DFT results

crystal & system & method & remark & result \\
\hline
single adsorbed P atom on Si-terminated IrSi(011), cell axes ordered b < a < c & - & r²SCAN+rVV10//rev-vdW-DF2 & the same calculation in rev-vdW-DF2 missed its lab check & energy of formation from PH3(g) and H2(g) -1.00 eV \\
the reaction MoCl5* → MoCl4* + Cl* on Si-terminated tetragonal MoSi2(112) precovered with 19.4 Mo per nm² & 1.24 nm² cell & rev-vdW-DF2 & this method missed its lab check on clean surfaces' barriers; the saddle has no imaginary mode on a rigid slab; further bonds break past the saddle & apparent activation energy relative to the gas-phase reactant -8.06 eV \\
Si–Si bond-breaking reaction of NH4⁺/F⁻ with SiH2(SiH3)-SiH3, a cluster model for silicon, in water & explicit solvation by 3 extra waters, 1 molar etchant in preassociated form, associative channel & ωB97M-V/SMD//B3LYP-D4 & this method missed its lab check; the change with temperature is unreliable & effective activation Gibbs energy at 80 °C (maximum rise above the lowest preceding minimum, reactants included) 118.1 kJ mol⁻¹; log10 of the pseudo-first-order Eyring rate constant per bond in s⁻¹ at 80 °C and 1 mol/L preassociated etchant -4.6 \\
a-InGaZnO (In:Ga:Zn = 1:3:2) & O atom (bonded to 2 In, 1 Ga and 1 Zn; 3.80 Å from the defect) at an O vacancy (charge 0; the missing O was bonded to 1 In, 1 Ga and 1 Zn; nearest metals Zn at 1.5 Å, Ga at 1.6 Å, In at 2.5 Å, Ga at 3.1 Å and Ga at 3.1 Å) & r²SCAN & not checked against measurements; a learned potential made the glass; with the core hole its sign may differ & initial-state ΔBE(O 1s) vs. the O mean in the defect-free film 0.32 eV; change in the atom's initial-state O 1s binding energy on introducing the defect 0.19 eV \\
thermal ALD of RhSi on silicon-terminated RhSi(011) (MnP structure type, b < a < c) with dicarbonyl(cyclopentadienyl)rhodium(I) as the precursor followed by SiH2I2 as the co-reactant & doses: 10 Pa for 2 s then 100 Pa for 10 s, with 5 s purges & a mean-field microkinetic model on rev-vdW-DF2 (worse than guessing on published processes) & this model missed its lab check; the model has no sink for the precursor's carbon, so any that stays limits growth; no sign that the precursor is stable; some by-products' volatility is assumed; the precursor may go on decomposing, so the real window may end far lower; the film may be impure & upper temperature limit of the ALD window (scanned from 50 to 400 °C) 400 °C \\
gas-phase dissociative ionization e⁻ + Al(SiMe3)Cl → Al(SiMe3) + Cl⁺ + 2 e⁻ & - & ωB97M-V//ωB97X-D3(BJ) & not checked against measurements & thermochemical threshold at 0 K 16.96 eV \\
bare Mo(110) & MoO2Cl2 adsorbed on a full inhibitor layer of 1,2,4-triazole (bound by triazole → C2H3N3*; 2.6 per nm²), 1.54 nm² cell & transition-state theory on rev-vdW-DF2//r²SCAN+rVV10 & not checked against measurements; with estimated vibrations & Arrhenius parameter Ea of molecular desorption at 400 °C 2.35 eV; log10 of the first-order rate constant for molecular desorption in s⁻¹ at 250 °C -4.5; log10 of the first-order rate constant for molecular desorption in s⁻¹ at 400 °C 0.6; log10 of the first-order rate constant for molecular desorption in s⁻¹ at 550 °C 3.8 \\
(111) surface of silicon with every outermost atom terminated by a single hydrogen atom & etch step (*Si)Si(OH)3 + HCl(g) → *SiH + SiCl(OH)3(g) (HCl breaking the last Si-Si back bond), 1.15 nm² slab model & r²SCAN+rVV10 & - & change in the slab's outward dipole per simulation cell on going from the unreacted surface to the saddle point -0.29 e Å; partial atomic charge (Hirshfeld) of the reacting Cl in the transition structure -0.19 e; partial atomic charge (Hirshfeld) of the reacting H in the transition structure -0.01 e; change in outward dipole moment per cell after the reaction step and removal of any gaseous product, relative to the surface before the step -0.03 e Å \\
organosilicate glass (SiCOH) with one methyl group to each Si (modelled as Si22C22O33H66) & one N2 molecule, at one cell's lowest site, centred 2.64 Å from the nearest atom of the undisturbed glass, closest contact N to H 2.56 Å & PBE0-D3(BJ) on r²SCAN+rVV10 geometries & not checked against measurements; the glass is a bond-switching model & incorporation energy relative to the isolated gas species (negative if bound) -0.21 eV \\
substrate-free alpha-Al2O3 film (R-3c corundum) with (0001) orientation and 8 layers of cations & reference cell for hkl: 4.8 × 4.8 × 13.0 Å, adsorbate loading per face: 3 H2O per 20 Å² & r²SCAN+rVV10 & not checked against measurements & Δd_1,2/d_bulk (cation layers counted from the surface, average of both surfaces) -3.2 %; Δd_2,3/d_bulk (cation layers counted from the surface, average of both surfaces) 3.1 %; Δd_3,4/d_bulk (cation layers counted from the surface, average of both surfaces) -0.4 %; Δd_4,5/d_bulk (cation layers counted from the surface, average of both surfaces) -0.1 % \\
CH2CCH on Ru/Si-terminated RuSi(110) (CsCl prototype) & - & optB88-vdW//rev-vdW-DF2 & the same calculation in rev-vdW-DF2 missed its lab check & energy of formation from CH4(g) and H2(g) 3.70 eV \\
Mo2N(001) slab (β phase, Mo/N termination) with MoOBr4 adsorbed & - & detailed balance with unit sticking on r²SCAN+rVV10//rev-vdW-DF2 & the same calculation in rev-vdW-DF2 missed its lab check on binding energies & log10(kd/s⁻¹) for desorption at 200 °C -57.4; log10(kd/s⁻¹) for desorption at 300 °C -44.2; log10(kd/s⁻¹) for desorption at 400 °C -35.0 \\